Computed values

* InSb$_3$Se$_2$Te$_4$ (space group No. 6), sheet, 1-layer: HSE06 computed minimum vertical band gap 1.040 eV
* Pt$_2$GeSi (space group No. 6), indium atom occupying a germanium lattice site (InGe) (site 4 of 4), 1/8 substitution: PBEsol (remark: doubtful: the average over energy may be far from the value at the Fermi level itself, and can even change the other way) near-Fermi-level density of states (DOS, window half-width ≈ 0.4 eV) 0.245 states/eV per atom
* TiMoS$_4$ (space group No. 187), neutral missing sulfur atom (VS) (next to 3 Mo), cell size N$_{atoms}$ = 24: GFN1-xTB (tight binding) (remark: doubtful: it relaxed to a cell whose proportions differ from the given one's by over 8%) near-Fermi-level density of states (DOS, window half-width ≈ 0.4 eV) 0.512 states/eV per atom
* Mn$_3$Ir(10$\bar{1}$0) surface (space group No. 194), slab thickness = 13.4 Å: r2SCAN+rVV10 (remark: doubtful) near-Fermi-level density of states (DOS, window half-width ≈ 0.2 eV) 0.906 states/eV per atom
* Co$_3$Ru (space group No. 221): PBE Debye characteristic temperature from elastic data 505.3 K
* Ga$_4$Al$_2$As$_5$N (space group No. 6), germanium atom occupying a gallium lattice site (GeGa) (site 2 of 4), 1/8 substitution: r²SCAN unit-cell parameter a 6.702 Å, lattice parameter b 3.872 Å, c-axis length 9.435 Å, mean dopant–neighbour distance over the 4 closest atoms 2.427 Å, volume change per atom 0.464 %
* CdZnSSe (space group No. 156): PET-OMat-S (machine-learned potential) heat of formation -0.64 eV per atom
* titanium diarsenide(010) surface (space group No. 58), slab thickness = 9.8 Å: r²SCAN near-Fermi-level density of states (DOS, window half-width ≈ 0.2 eV) 0.671 states/eV per atom
* WMo$_2$TiSe$_8$ (space group No. 187), neutral missing selenium atom (VSe) (site 4 of 4), cell size N$_{atoms}$ = 36: PBE+D3(BJ) average outward displacement of the defect's nearest neighbors -0.072 Å, maximum displacement of a host atom from its unrelaxed position 0.081 Å
* SnGeS2 (space group Cm), (010) surface, 3.9 Å film: PBEsol surface energy 0.20 J m-2
* Sc$_2$Ta$_2$AlGa$_3$Si$_4$ (space group No. 5): PBEsol near-Fermi-level density of states (DOS, window half-width ≈ 0.4 eV) 0.645 states/eV per atom
* GeSi$_2$ (space group No. 164), bismuth atom occupying a germanium lattice site (BiGe), +1% (0001) biaxial strain ({111} of the parent cubic lattice), 1 out of 8 replaced: PBE substitution energy 1.74 eV
* beta-silicon nitride: HSE06@PBE computed energy band gap 5.78 eV; vs experimental value: Si3N4 (amorphous): band gap 5.0 eV (approximate value)
* ScBi2GaO6 (space group R3), Ge substituting for Bi (site 1 of 2), 1 in 8: LDA M$_{tot}$ per cell 1 μB, largest on-site spin moment 0.484 μB
* BiSb$_3$Te$_6$ (space group No. 8), neutral bismuth on the antimony site (BiSb) (site 1 of 3), cell size N$_{atoms}$ = 30: PBE+D3(BJ) average outward displacement of the defect's nearest neighbors 0.052 Å, maximum displacement of a host atom from its unrelaxed position 0.070 Å
* TaWC (space group No. 156), neutral missing tantalum atom (VTa), 27-atom host supercell, chemical potentials taken from the elemental phases: PET-OMAD-S (machine-learned potential) E$_f$ 3.98 eV